Computed values

Task: estimate the SCAN result for ordered Ti₀.₅Zr₀.₅Ge (Cmmm, no. 65) (at 5 GPa).
Answer: density of states within about 0.2 eV of the Fermi energy 0.421 states/eV per atom and mean carrier speed at the Fermi energy 3.854 10⁵ m/s

Task: estimate the rigid-ion Morse (force field) result for rutile O₂Sn (+1.5% axial strain along [100] at fixed cross-section).
Answer: lowest zone-centre optic mode frequency (negative when imaginary) 169.8 cm⁻¹